DFT results

HSE run on boron in place of carbon close to where SiO2 meets the polar surfaces of the 4H polytype of SiC, 1.3 Å into the 4H-SiC from interface 1, the Si face, (0001), of 4H-SiC against SiO2, at a site bonded to 4 Si, Fermi level at the VBM of 4H-SiC, against α-rhombohedral B and graphite (remark: one site in one model; includes a wider rearrangement of the stack; not checked against measurements) finished: formation energy (charge +1) = 3.32 eV